{"formula": "hexagonal ZnO (P63mc) with Nb substituting for 6.25% of the Zn atoms (2.6×10²¹ cm⁻³)", "case": "without spin-orbit coupling, periodic arrangement of neutral dopant atoms, undoped bulk r2SCAN cell dimensions", "xc": "LAK on r2SCAN geometries", "remark": "the same calculation in HSE06 missed its lab check", "optical effective mass of the electrons [m_e]": 0.599, "unscreened plasma energy [eV]": 2.47}
{"formula": "InGaZnO4 (R3m) with Ta on 25% of the Zn sites (3.1×10²¹ cm⁻³)", "case": "crystal with Ga and Zn in separate layers, periodic array of neutral dopants, at the undoped r2SCAN lattice, site symmetry m, no spin-orbit coupling", "xc": "HSE06 on r2SCAN geometries", "remark": "this method missed its lab check; another form is close in energy, and other methods may prefer it", "optical effective mass of the electrons [m_e]": 0.732, "unscreened plasma energy [eV]": 3.40}
{"formula": "β-Ga2O3:Sn (C2/m) with [Sn] = 3.2×10²¹ cm⁻³ (8.33% of the Ga sites)", "case": "r2SCAN cell dimensions of the dopant-free crystal, periodic neutral dopants on 6-coordinate sites with O ligands, local point group m, spin-orbit effects excluded", "xc": "HSE06 on r2SCAN geometries", "remark": "this method missed its lab check", "optical effective mass of the electrons [m_e]": 0.554, "unscreened plasma energy [eV]": 2.81}
{"formula": "Si3Ge (P-4m2) with Te on 12.5% of the Ge sites (1.5×10²¹ cm⁻³)", "case": "ordered alloy, periodic array of neutral dopants, at the undoped r2SCAN lattice, no spin-orbit coupling", "xc": "DFT (r2SCAN)", "remark": "the same calculation in HSE06 missed its lab check; the sampled k-points may miss some valleys", "optical effective mass of the electrons [m_e]": 0.486, "unscreened plasma energy [eV]": 2.92}
{"formula": "InAs (space group F-43m) doped with 2.8×10²⁰ cm⁻³ Si occupying 1.56% of the In sublattice", "case": "regular array of uncharged dopant atoms, r2SCAN+rVV10-optimized cell of the undoped host, spin-orbit effects omitted", "xc": "TASK on r2SCAN geometries", "remark": "the same calculation in HSE06 missed its lab check; the sampled k-points may miss some valleys", "optical effective mass of the electrons [m_e]": 0.259, "unscreened plasma energy [eV]": 1.22}
{"formula": "Sb-substituted In2O3 (Ia-3, 3.12% of In atoms replaced, dopant density 9.5×10²⁰ cm⁻³)", "case": "ordered array of neutral impurities, 6 nearest-neighbor O, pure host's r2SCAN lattice, local symmetry -3, spin-orbit coupling neglected", "xc": "DFT (r2SCAN)", "remark": "the same calculation in HSE06 missed its lab check; another form is close in energy, and other methods may prefer it", "optical effective mass of the electrons [m_e]": 0.468, "unscreened plasma energy [eV]": 2.37}
{"formula": "bismuth-doped Si3Ge (P-4m2) with [Bi_Ge] = 1.5×10²¹ cm⁻³ (12.5% of that sublattice)", "case": "chemically ordered alloy, periodic neutral impurities, r2SCAN lattice of the undoped host, spin-orbit coupling neglected", "xc": "DFT (r2SCAN)", "remark": "the same calculation in HSE06 missed its lab check; the sampled k-points may miss some valleys", "optical effective mass of the electrons [m_e]": 0.446, "unscreened plasma energy [eV]": 2.16}
{"formula": "3C-SiC (F-43m) with Bi on 6.25% of the C sites (3.0×10²¹ cm⁻³)", "case": "periodic array of neutral dopants, at the undoped r2SCAN lattice, no spin-orbit coupling", "xc": "TASK on r2SCAN geometries", "remark": "the same calculation in HSE06 missed its lab check; the mass is rough, as the band is strongly mixed", "optical effective mass of the electrons [m_e]": 0.367, "unscreened plasma energy [eV]": 3.37}